DFT results

r2SCAN+rVV10 run on one Pb atom on a free-standing 1H-MoS2 monolayer with a top-bottom S vacancy pair at the closest possible separation, at the transition state for passing through finished: distance from the sheet's mid-plane = 0.75 Å, Bader charge of Pb = 0.11 e, Hirshfeld moment of Pb = 0.00 μB, net spin moment = 0 μB, shortest Pb-Mo distance = 2.59 Å, deformation energy of the sheet = 4.92 eV